First-principles data

Within DFT-r2SCAN, a (112)-oriented Mo7Tc surface (P4/mmm, #123) is found to have a surface energy γ of 2.97 J/m2.